Compound; Symmetry; Case; Functional; Remark; Result
β-Si3N4; P63/m; interstitial Fe, net spin 2 μB at charge 0 and 3 μB at charge -1, in a metastable form at charge -1; HSE06; such values missed their lab check; "relaxation energy in charge state 0, from the equilibrium geometry of charge state -1 1.83 eV; Huang–Rhys factor S for relaxation in charge state 0 from the geometry of charge state -1 36; effective phonon energy ħΩ in charge state 0, along the 0/-1 configuration coordinate 48 meV; effective phonon energy ħΩ in charge state -1, along the 0/-1 configuration coordinate 48 meV; full width at half maximum of the emission band at 0 K for hole capture at charge -1 0.61 eV"
gaseous Ru(O2CH)⁻; -; quintet, anion of: (formato)ruthenium; ωB97X-D3(BJ); -; "zero-point energy 0.612 eV; minimum harmonic frequency ω_min 135 cm-1; maximum harmonic wavenumber ν̃_max 2890 cm-1"
a free-standing (111) film of 5 cation layers cut from polar orthorhombic (Pca21) HfO2; -; polar axis c, with 4 H2O taken up on each face per 45 Å² cell; r²SCAN+rVV10; not checked against measurements; "bond length averaged over cation layer 1 counting inward from the face toward which the polarization points 2.117 Å; bond length averaged over cation layer 2 counting inward from the face toward which the polarization points 2.121 Å; bond length averaged over cation layer 3 counting inward from the face toward which the polarization points 2.122 Å; bond length averaged over cation layer 4 counting inward from the face toward which the polarization points 2.121 Å; bond length averaged over cation layer 5 counting inward from the face toward which the polarization points 2.125 Å"
electron-impact production of Cl⁺ from gaseous YCl with neutral Y and 2 free electrons in the final state; -; -; CCSD(T)//ωB97X-D3(BJ); "not checked against measurements; an atom's spin-orbit lowering may be too small"; thermochemical onset at 0 K 18.19 eV
TiO₂(110) (rutile, initially clean) following 1:2 O-to-Cl exchange of 0.9 O/nm²; -; 1.15 nm^2 surface supercell; rev-vdW-DF2//r²SCAN+rVV10; "a rebuilt layer, which a real surface needn't reach; sensitive to the slab's thickness"; E_vac(modified) − E_vac(unmodified), each relative to the potential deep in the slab 0.37 eV
Mo/V(110) (single adatom); -; -; RPBE; "the same calculation in r2SCAN+rVV10 missed its lab check on metal adatoms; the slab's magnetism may be an artefact"; adatom adsorption energy, E_ads = E(slab+atom) − E(slab) − E(atom) -4.674 eV
helium–zinc neutral-atom pair in isolation; -; lowest state found, impact parameter b = 0, vs. E_cm; scalar-relativistic ωB97M-V; not checked against measurements; "turning-point distance for a collision energy of 1 eV 1.825 Å; turning-point distance for a collision energy of 3 eV 1.411 Å; turning-point distance for a collision energy of 10 eV 1.057 Å; turning-point distance for a collision energy of 30 eV 0.804 Å; turning-point distance for a collision energy of 100 eV 0.555 Å; turning-point distance for a collision energy of 300 eV 0.3698 Å"
DB_Si (Ge2O back-bond configuration) near the Si₀.₇₅Ge₀.₂₅(001)/SiO₂/HfO₂ interface (Si₀.₇₅Ge₀.₂₅ at the in-plane lattice constant of Si); -; 0.4 Å into the Si0.75Ge0.25 from interface 4, the lower (001) face of Si0.75Ge0.25 against SiO2, total charge 0, reaction: Si-H → bare Si + H on a nearby anion; r2SCAN; "one path at one site in one model; the end is hardly a minimum; the products have a lower arrangement; the same calculation in HSE06 missed its lab check"; "reverse barrier 0.01 eV; energy difference between final and initial states, E_f − E_i 2.59 eV"
gaseous Co(CO)(NO)⁻; -; doublet, anion of: carbonyl(nitrosyl)cobalt; ωB97X-D3(BJ); -; "net Hirshfeld charge on the Co atom -0.14 e; Hirshfeld fragment charge of CO -0.40 e; Hirshfeld charge on the nitrosyl ligand -0.46 e; Hirshfeld atomic spin population of cobalt -1.17; Hirshfeld N_α − N_β for the carbonyl ligand 0.56; Hirshfeld spin population on the nitrosyl ligand 1.62"
perovskite SrTiO3 with 1 Al for Ti and 1 Ta for Ti in 4 formula units; -; lowest arrangement found, stress-free, space group P4/m, pseudocubic axes a ≤ b ≤ c; PBEsol; not checked against measurements; "lattice constant a 3.870 Å; b 3.870 Å; lattice parameter c 3.916 Å; V_f.u. 58.66 Å³; average bond angle at the anions bridging octahedra 172.0 deg"
the reaction HI* + O* → OH* + I* on Co/Si-terminated CoSi(100); -; -; optB88-vdW//rev-vdW-DF2; not checked against measurements; reaction energy relative to isolated adsorbed species, without coadsorbate interactions -1.17 eV
a-SiO₂ surface at a free OH coverage of 1.4 per nm²; -; recoil ejection of OH from the surface, OH with 1 O-Si bond to the surface given 8.042 eV of translational energy straight out along the normal, its O starting 0.11 Å under the highest atom, single run in a 1.45 nm² cell at 0 K; r²SCAN molecular dynamics; a learned potential made the glass; "restoring force on OH at 5.78 fs 3.86 eV/Å; restoring force on OH at 12.34 fs 3.97 eV/Å; restoring force on OH at 20.22 fs 3.36 eV/Å; restoring force on OH at 29.21 fs 2.15 eV/Å; restoring force on OH at 44.21 fs 1.14 eV/Å; restoring force on OH at 65.21 fs 0.56 eV/Å"
InGaZnO₄; #10; N_O–Li_Zn complex, Ga and Zn ordered in rows, charge +3, spin 1/2, on the O site with 2 Ga and 2 Zn at a mean 1.99 Å, about C1 symmetry, nucleus: Zn with 4 O at 1.93 to 2.16 Å, 3.01 Å from the atom with the most spin; DD-PBE0 on HSE06 geometries; -; "eQV_zz/h (⁶⁷Zn) 49.7 MHz; Voronoi atomic spin population ρ 0.002 electrons"
beta-NbPd₃; #59; after r2SCAN structural relaxation, unit cell with c < a < b; r²SCAN + Boltzmann transport with a constant relaxation time; "this method missed its lab check on Hall coefficients for a constant mean free path; a component's sign depends on the scattering that is assumed; so anisotropic that a polycrystal's value can lie far from the mean"; "low-field Hall coefficient R_0 for H ∥ a at T = 295 K 9.20 ×10⁻¹⁰ m³/C; ordinary low-field Hall coefficient R_H for B ∥ b at 295 K (negative for electrons) 2.48 ×10⁻¹⁰ m³/C; R_H (ordinary, B → 0, B ∥ c, T = 295 K, negative if electron-like) 6.46 ×10⁻¹⁰ m³/C; orientation-averaged normal Hall coefficient at 295 K (low field, negative for n-type conduction) 6.05 ×10⁻¹⁰ m³/C"
Si₃H₈* → SiH₃SiH₂SiH₂* + H* on C49 TiSi₂(021) (Si-terminated, a < c < b setting); -; -; r²SCAN+rVV10//rev-vdW-DF2; "not checked against measurements; an adsorbate has partly split"; reaction energy relative to isolated adsorbed species, without coadsorbate interactions -0.83 eV
N on O's site in amorphous In2O3; -; at an O site originally bonded to In at 2.09 Å, In at 2.14 Å, In at 2.21 Å, In at 2.27 Å; DD-PBE0; "a learned potential made the glass; not checked against measurements, and a related check on crystals missed; one site in one model"; "(+1/-1) level's depth below the conduction band minimum 0.59 eV; (+1/-1) level relative to the valence band maximum 2.08 eV"